DFT results

the gas-phase dissociative ionization e⁻ + i-C3F7OCH3 → (CF3)2CFOCH2 + H⁺ + 2 e⁻, parent molecule: heptafluoroisopropyl methyl ether
functional: PBE0-D3(BJ)//ωB97X-D3(BJ)
thermodynamic threshold (T = 0 K): 17.72 eV

gas-phase ion-pair formation e⁻ + HfMeCl2 → HfCl2⁺ + CH3⁻ + e⁻
functional: PBE0-D3(BJ)//ωB97X-D3(BJ)
remark: not checked against measurements
thermodynamic threshold (T = 0 K): 10.67 eV

the gas-phase dissociative electron attachment e⁻ + AlHI2 → AlHI⁻ + I
functional: CCSD(T)//ωB97X-D3(BJ)
remark: not checked against measurements
thermodynamic threshold (T = 0 K): 1.54 eV

the gas-phase dissociative ionization e⁻ + BrCl → Br⁺ + Cl + 2 e⁻
functional: PBE0-D3(BJ)//ωB97X-D3(BJ)
remark: not checked against measurements
thermodynamic threshold (T = 0 K): 13.99 eV

the gas-phase dissociative ionization e⁻ + Zr(SiH3)(OMe)3 → Zr(OMe)3 + SiH3⁺ + 2 e⁻
functional: r2SCAN-D4//ωB97X-D3(BJ)
remark: not checked against measurements
thermodynamic threshold (T = 0 K): 10.82 eV

gas-phase dissociative ionization e⁻ + GeMe2(OMe) → GeMe2⁺ + OCH3 + 2 e⁻
functional: CCSD(T)//ωB97X-D3(BJ)
remark: not checked against measurements
thermodynamic threshold (T = 0 K): 10.69 eV

loss of O⁻ from MoOCl(NH2) on gas-phase electron attachment to leave neutral MoCl(NH2)
functional: ωB97M-V//ωB97X-D3(BJ)
remark: not checked against measurements; a ground state's spin is unsure
thermodynamic threshold (T = 0 K): 4.95 eV

reaction SO3(g) + e⁻ → SO2⁺(g) + O(g) + 2e⁻
functional: ωB97M-V//ωB97X-D3(BJ)
remark: not checked against measurements
thermodynamic threshold (T = 0 K): 15.80 eV

the gas-phase dissociative ionization e⁻ + RhCl(OH) → Rh(OH) + Cl⁺ + 2 e⁻
functional: CCSD(T)//ωB97X-D3(BJ)
remark: not checked against measurements
thermodynamic threshold (T = 0 K): 16.43 eV

reaction InFCl2(g) + e⁻ → InFCl⁺(g) + Cl(g) + 2e⁻
functional: r2SCAN-D4//ωB97X-D3(BJ)
remark: not checked against measurements
thermodynamic threshold (T = 0 K): 12.19 eV

the gas-phase dissociative ionization e⁻ + MoCl4(OMe) → MoCl4 + OCH3⁺ (rearranged) + 2 e⁻
functional: B2GP-PLYP-D3(BJ)//ωB97X-D3(BJ)
remark: not checked against measurements
thermodynamic threshold (T = 0 K): 9.65 eV

gas-phase dissociative electron attachment e⁻ + GaH(OMe) → Ga(OMe) + H⁻
functional: CCSD(T)//ωB97X-D3(BJ)
remark: not checked against measurements
thermodynamic threshold (T = 0 K): 0.29 eV

the gas-phase dissociative ionization e⁻ + AsMe2(SMe) → AsMe(SMe) + CH3⁺ + 2 e⁻
functional: r2SCAN-D4//ωB97X-D3(BJ)
remark: not checked against measurements
thermodynamic threshold (T = 0 K): 12.47 eV

gas-phase dissociative electron attachment e⁻ + ZnMe(dmae) → Zn(dmae) + CH3⁻, dmae: 2-dimethylaminoethoxo
functional: PBE0-D3(BJ)//ωB97X-D3(BJ)
remark: not checked against measurements
thermodynamic threshold (T = 0 K): 3.17 eV

gas-phase dissociative ionization e⁻ + BCl(OiPr) → BCl⁺ + OiPr + 2 e⁻
functional: B2GP-PLYP-D3(BJ)//ωB97X-D3(BJ)
remark: not checked against measurements
thermodynamic threshold (T = 0 K): 14.09 eV

the gas-phase ion-pair formation e⁻ + IrCp → Ir⁻ + Cp⁺ + e⁻
functional: PBE0-D3(BJ)//ωB97X-D3(BJ)
remark: not checked against measurements
thermodynamic threshold (T = 0 K): 9.74 eV